Calculated properties

According to r²SCAN, ordered Ge0.75Si0.25 [P-4m2, no. 115] has an enthalpy of formation of 0.01 eV/atom.
At the r2SCAN+rVV10 level, a PbVO3Cl(100) slab [Pnma, no. 62] shows a surface energy γ of 0.33 J/m².
At the HSE06 level, LiMgAl3TiSi2O12 [P21, no. 4] shows a calculated Eg^dir of 5.31 eV.
According to r²SCAN, Th7Ge2Si11 [Pm, no. 6] has a crystal density of 8.09 g/cm^3, a ΔE vs. competing phases of 15 meV/atom, an E_coh of 5.68 eV/atom and a density of states at the Fermi level of 0.46 per eV per atom.
At the r²SCAN level, the (110) surface of Nb6O13 [C2/m] shows a surface energy γ of 0.94 J/m².
At the PBEsol level, TaWBC [Cmcm] shows a bulk modulus of 349 GPa.
At the r²SCAN level, Sn2GeF6 [P-1, no. 2] shows a cell volume per atom of 17.7 Å³/atom.
According to the study of doping limits (r2SCAN, against HSE06's band edges), Y3BiS6 [P21/m] has an n-type Fermi-level pinning position below the conduction band edge of 0.75 eV, a p-type doping limit above the VBM of 0.57 eV and a larger of the doping-limit offsets EC − E_lim(n) and E_lim(p) − EV of 0.75 eV.
According to r²SCAN, a La4NiAg(511) slab [F-43m, no. 216] (without spin polarization) has a surface energy γ of 0.86 J/m².
According to HSE06, AgZn2InS4 [I-4, no. 82] has a calculated band gap Eg of 2.10 eV. When Ag0.5In0.5ZnS2 (alloy) is measured, the optical gap is 1.95 eV (solid solution of ZnS and AgInS2).
At the HSE06 (on a learned potential's structures, which DFT didn't relax again where its forces were small, with any size correction from that potential's own relaxations, and in HSE06's lattice) level, Rb2Zn3Se4 [Ibam] (ion: Zn, by: vacancy, directions: 1) shows a HSE06 migration energy for vacancy-mediated Zn diffusion along the most favorable pathway of 0.43 eV.
At the r²SCAN level, a Ti2Si(010) slab [Immm, no. 71] shows a workfunction of 4.65 eV.